(100)-oriented ordered NiGe0.5Si0.5 surface [Pmn2_1], 10.2 Å slab / revPBE / work function Φ 4.55 eV